Calculated properties

Calculations on La3Ag2NiGa2Sn (Amm2) with HSE06 (remark: doubtful) yield an excess enthalpy over a mechanical mixture of P-62m La3Ag2NiSn3 and P-62m La3Ag2NiGa3 of -3.400 meV per atom.